Simulation summary

Q: What does r²SCAN (on a learned potential's structures, which DFT didn't relax again where its forces were small, with any size correction from that potential's own relaxations) give for beta-TiCu<sub>3</sub> (ion: Cu, by: vacancy, directions: 1)?
A: The diffusion barrier of copper vacancies along the easiest route is 1.13 eV.